First-principles data

PBEsol run on α-NiMoO4, N(O) (site 3 of 5), doped with 6.25% nitrogen finished: total magnetic moment per cell = 7 μB, largest on-site spin moment = 1.500 μB
HSE06 run on TiSn2PtSe8 (P3m1, no. 156), In(Sn) (site 1 of 2), substitution level 1/6 (remark: doubtful) finished: total magnetic moment per cell = 0.500 μB, largest on-site spin moment = 0.070 μB
RS-DDH run on NaAgC2 (P4/mmm, no. 123), Ag(i)⁰, cell size N_atoms = 32 (remark: doubtful) finished: total magnetic moment per cell = 0.000 μB, largest on-site spin moment = 0.000 μB
r²SCAN+rVV10 run on Rb2LiInF6 (Fm-3m, no. 225), Ba(Rb), substitution level 1/8 (remark: doubtful) finished: total magnetic moment per cell = 0.000 μB, largest on-site spin moment = 0.000 μB
r2SCAN run on Y2MnNiO6 (C2/m, no. 12), Va(Y)⁰, cell size N_atoms = 40 finished: total magnetic moment per cell = 17 μB, largest on-site spin moment = 2.799 μB
PBEsol+SOC run on RbCl (R3m, no. 160), S(Cl) (site 2 of 2), doped with 12.5% sulfur finished: total magnetic moment per cell = 0.997 μB, max. abs. orbital moment on a single atom = 0.001 μB
r2SCAN run on trigonal Se (P3121, no. 152), Mo(Se), doped with 3.7% molybdenum (remark: doubtful: the moment doesn't fit the electron count, so bands are partly filled on this k-mesh) finished: total magnetic moment per cell = 1 μB, largest on-site spin moment = 1.304 μB
r2SCAN run on Ba3SSe2 (C2/c), neutral Ba vacancy (site 2 of 2), 36-atom cell (remark: doubtful: the moment doesn't fit the electron count, so bands are partly filled on this k-mesh) finished: total magnetic moment per cell = 1.843 μB, largest on-site spin moment = 0.284 μB